Calculated properties

We ran BEEF-vdW on the (100) surface of CaGa4 [#139] (slab thickness = 8.6 Å) and found that its density of states within about 0.2 eV of the Fermi energy is 0.405 states/eV per atom.
We ran r²SCAN on Ti2CrPt9 [P4/mmm] and found that its density of states within about 0.4 eV of the Fermi energy is 0.638 states/eV per atom, its spin polarisation of the electronic states near the Fermi level is 36.25 % and its maximum local spin moment is 3.488 μ_B.